Within HISS, interstitial Ru in diamond cubic Si (Fd-3m) (net spin 1 μB at charge +1 and 2 μB at charge 0) (remark: such barriers missed their lab check, and real ones can be far lower) is found to have a non-radiative hole-capture barrier by Marcus theory, starting from charge state 0 of 0.18 eV.